intermetallic Li4Sn [R-3m] | r2SCAN+rVV10 | calculated density: 2.73 g cm⁻³ | decomposition energy (negative if stable): 15 meV/atom | energy of cohesion: 2.37 eV per atom | density of states at the Fermi level: 0.19 per eV per atom
Y4N3 [R-3m] | r2SCAN+rVV10 | calculated density: 5.48 g cm⁻³ | decomposition energy (negative if stable): 20 meV/atom | energy of cohesion: 6.26 eV per atom | density of states at the Fermi level: 0.22 per eV per atom
CsV8MoSn6Sb5 [Cmmm] | r2SCAN+rVV10 | calculated density: 6.75 g cm⁻³ | decomposition energy (negative if stable): 25 meV/atom | energy of cohesion: 4.08 eV per atom | density of states at the Fermi level: 0.19 per eV per atom
indium iridium oxide In2IrO6 [P42/mnm] | r2SCAN | calculated density: 7.79 g cm⁻³ | decomposition energy (negative if stable): 62 meV/atom | energy of cohesion: 4.50 eV per atom